PW6B95-D3(BJ)//ωB97X-D3(BJ) gives the protonolysis reaction SiH₂I₂(g) + (CH₃)₂NNH₂(g) → SiH₂INHN(CH₃)₂(g) + HI(g) a reaction enthalpy at 298 K of 11.8 kJ/mol.
r2SCAN-D4//ωB97X-D3(BJ) gives the protonolysis reaction IrCl₃(g) + H₂O₂(g) → Ir(OOH)Cl₂(g) + HCl(g) (remark: the same calculation in ωB97M-V missed its lab check on transition metals' reaction enthalpies; a ground state's spin is unsure; strong spin-orbit coupling is left out) a reaction enthalpy at 298 K of -1.2 kJ/mol.
PBE0-D3(BJ)//ωB97X-D3(BJ) predicts that the gas-phase silylation Rh(MeCp)(chd) + SiH4 → Rh(SiH3)(chd) + MeCpH (MeCpH: 1-methylcyclopentadiene, chd: 1,3-cyclohexadiene) (remark: not checked against measurements) has a reaction enthalpy at 298 K of 190.0 kJ/mol.
r2SCAN-D4//ωB97X-D3(BJ) predicts that the protonolysis reaction GaHF₂(g) + H₂(g) → GaH₂F(g) + HF(g) has a reaction enthalpy at 298 K of 85.3 kJ/mol.
ωB97M-V//ωB97X-D3(BJ) gives the gas-phase formation of ReHCl₄ and Al(CH₃)₂Cl from ReCl₅ and AlH(CH₃)₂ via ligand exchange (remark: not checked against measurements; strong spin-orbit coupling is left out) a reaction enthalpy at 298 K of -117.8 kJ/mol, a Gibbs energy of reaction at 100 °C and 1 bar of -124.7 kJ/mol, a Gibbs energy of reaction at 200 °C and 1 bar of -126.3 kJ/mol, a Gibbs energy of reaction at 300 °C and 1 bar of -127.9 kJ/mol and a Gibbs energy of reaction at 400 °C and 1 bar of -129.4 kJ/mol.
ωB97M-V//ωB97X-D3(BJ) gives the gas-phase abstraction Ru(cod)(CO)3 + CH3 → Ru(cyclo[CH2CH2CHCHCH2CHCHCH])(CO)3 + CH4 (cod: 1,5-cyclooctadiene) (remark: this method missed its lab check on transition metals' reaction enthalpies) a reaction enthalpy at 298 K of -86.0 kJ/mol, a Gibbs energy of reaction at 100 °C and 1 bar of -85.8 kJ/mol, a Gibbs energy of reaction at 200 °C and 1 bar of -85.5 kJ/mol, a Gibbs energy of reaction at 300 °C and 1 bar of -85.1 kJ/mol and a Gibbs energy of reaction at 400 °C and 1 bar of -84.6 kJ/mol.
PBE0-D3(BJ)//ωB97X-D3(BJ) gives the gas-phase ligand exchange PtH(CH3)2Cp + SiH4 → PtH2(CH3)Cp + SiH3CH3 (remark: not checked against measurements) a reaction enthalpy at 298 K of -62.8 kJ/mol.
ωB97M-V//ωB97X-D3(BJ) gives the protonolysis reaction Ta(OH)₃F₂(g) + H₂O(g) → Ta(OH)₄F(g) + HF(g) (remark: this method missed its lab check on transition metals' reaction enthalpies) a reaction enthalpy at 298 K of 37.5 kJ/mol, a Gibbs energy of reaction at 100 °C and 1 bar of 43.8 kJ/mol, a Gibbs energy of reaction at 200 °C and 1 bar of 45.2 kJ/mol, a Gibbs energy of reaction at 300 °C and 1 bar of 46.5 kJ/mol and a Gibbs energy of reaction at 400 °C and 1 bar of 47.5 kJ/mol.
PW6B95-D3(BJ)//ωB97X-D3(BJ) predicts that the gas-phase ligand exchange WH3Cl3 + SiH4 → WH4Cl2 + SiH3Cl (remark: not checked against measurements) has a reaction enthalpy at 298 K of 24.7 kJ/mol.
ωB97M-V//ωB97X-D3(BJ) predicts that the gas-phase ligand exchange ReF6 + SiCl4 → ReClF5 + SiCl3F (remark: not checked against measurements; strong spin-orbit coupling is left out) has a reaction enthalpy at 298 K of -39.8 kJ/mol, a Gibbs energy of reaction at 100 °C and 1 bar of -47.2 kJ/mol, a Gibbs energy of reaction at 200 °C and 1 bar of -49.0 kJ/mol, a Gibbs energy of reaction at 300 °C and 1 bar of -50.8 kJ/mol and a Gibbs energy of reaction at 400 °C and 1 bar of -52.5 kJ/mol.
PW6B95-D3(BJ)//ωB97X-D3(BJ) gives the gas-phase abstraction IrH(PF3)4 + H → Ir(PF3)4 + H2 (remark: the same calculation in ωB97M-V missed its lab check on transition metals' reaction enthalpies; strong spin-orbit coupling is left out) a reaction enthalpy at 298 K of -95.4 kJ/mol.
r2SCAN-D4//ωB97X-D3(BJ) gives the gas-phase ligand exchange Ir(hfac)(CO)2 + Zn(C2H5)2 → Ir(C2H5)(CO)2 + Zn(C2H5)(hfac) (hfac: hexafluoroacetylacetonate) (remark: not checked against measurements) a reaction enthalpy at 298 K of 12.8 kJ/mol.
CCSD(T)//ωB97X-D3(BJ) gives the protonolysis reaction Ta(CH₃)₃Cl₂(g) + N₂H₄(g) → Ta(NH₂NH)(CH₃)₂Cl₂(g) + CH₄(g) (remark: the same calculation in ωB97M-V missed its lab check on transition metals' reaction enthalpies) a reaction enthalpy at 298 K of -164.9 kJ/mol.
CCSD(T)//ωB97X-D3(BJ) predicts that the gas-phase formation of Ti(C₂H₅)₃F and Zn(C₂H₅)F from Ti(C₂H₅)₂F₂ and Zn(C₂H₅)₂ via ligand exchange (remark: not checked against measurements) has a reaction enthalpy at 298 K of 111.3 kJ/mol.
CCSD(T)//ωB97X-D3(BJ) predicts that the gas-phase ligand exchange RuHF4 + AlH3 → RuH2F3 + AlH2F (remark: not checked against measurements; a species has a lower, rearranged form; a species is a high-lying doublet, not what would really form) has a reaction enthalpy at 298 K of -101.8 kJ/mol.
ωB97M-V//ωB97X-D3(BJ) predicts that the gas-phase oxidative addition Ir(EtCp)(CO) + Si2H6 → Ir(EtCp)(SiH3)2(CO) (remark: this method missed its lab check on transition metals' reaction enthalpies; strong spin-orbit coupling is left out) has a reaction enthalpy at 298 K of -354.8 kJ/mol, a Gibbs energy of reaction at 100 °C and 1 bar of -281.4 kJ/mol, a Gibbs energy of reaction at 200 °C and 1 bar of -261.6 kJ/mol, a Gibbs energy of reaction at 300 °C and 1 bar of -241.9 kJ/mol and a Gibbs energy of reaction at 400 °C and 1 bar of -222.3 kJ/mol.
r2SCAN-D4//ωB97X-D3(BJ) gives the protonolysis reaction Al(C₂H₅)Cl₂(g) + HCl(g) → AlCl₃(g) + C₂H₆(g) a reaction enthalpy at 298 K of -150.3 kJ/mol.
PW6B95-D3(BJ)//ωB97X-D3(BJ) gives the gas-phase formation of NiH₂ and SiH₃Cl from NiHCl and SiH₄ via ligand exchange (remark: not checked against measurements; a ground state's spin is unsure) a reaction enthalpy at 298 K of 64.6 kJ/mol.
PW6B95-D3(BJ)//ωB97X-D3(BJ) gives the gas-phase oxidative addition of HI to Pt(PF₃)₃ to form PtHI(PF₃)₃ (remark: the same calculation in ωB97M-V missed its lab check on transition metals' reaction enthalpies; the path may end in a higher isomer of the product) a reaction enthalpy at 298 K of -62.7 kJ/mol.
CCSD(T)//ωB97X-D3(BJ) predicts that the gas-phase formation of Ru(C₂H₅)Cl₃ and Al(C₂H₅)₂Cl from RuCl₄ and Al(C₂H₅)₃ via ligand exchange (remark: not checked against measurements; a ground state's spin is unsure) has a reaction enthalpy at 298 K of -169.2 kJ/mol.
PBE0-D3(BJ)//ωB97X-D3(BJ) predicts that the gas-phase ligand exchange Sn(CH3)4 + Si(CH3)3(N(CH3)2) → Sn(N(CH3)2)(CH3)3 + Si(CH3)4 (remark: not checked against measurements) has a reaction enthalpy at 298 K of 36.0 kJ/mol.
PBE0-D3(BJ)//ωB97X-D3(BJ) predicts that the reaction NbI₅(g) + SiH₂Cl₂(g) → Nb(SiHCl₂)I₄(g) + HI(g) (remark: not checked against measurements; an atom bridges the metal and another atom in the product) has a reaction enthalpy at 298 K of 69.9 kJ/mol.
ωB97M-V//ωB97X-D3(BJ) predicts that the reaction SiBr₄(g) + SiH₂Cl₂(g) → SiHCl₂SiBr₃(g) + HBr(g) (remark: not checked against measurements) has a reaction enthalpy at 298 K of 80.9 kJ/mol, a Gibbs energy of reaction at 100 °C and 1 bar of 82.1 kJ/mol, a Gibbs energy of reaction at 200 °C and 1 bar of 83.2 kJ/mol, a Gibbs energy of reaction at 300 °C and 1 bar of 84.4 kJ/mol and a Gibbs energy of reaction at 400 °C and 1 bar of 85.6 kJ/mol.
ωB97M-V//ωB97X-D3(BJ) predicts that the insertion channel of the gas-phase SiHCl + ZrCl₄ reaction leading to Zr(SiHCl₂)Cl₃ (remark: this method missed its lab check on transition metals' reaction enthalpies; the bond is only partly broken in the product) has a reaction enthalpy at 298 K of -86.6 kJ/mol, a Gibbs energy of reaction at 100 °C and 1 bar of -29.9 kJ/mol, a Gibbs energy of reaction at 200 °C and 1 bar of -14.0 kJ/mol, a Gibbs energy of reaction at 300 °C and 1 bar of 1.8 kJ/mol and a Gibbs energy of reaction at 400 °C and 1 bar of 17.5 kJ/mol.